Simulation summary

- HNEt2 adsorbed on bare Mo(110), molecular adsorption, coverage 0.89 nm⁻²: r²SCAN+rVV10 shortest bond from adsorbate N to surface Mo 2.33 Å, largest change in C-N bond length on adsorption 0.035 Å, largest change in C-H bond length on adsorption -0.013 Å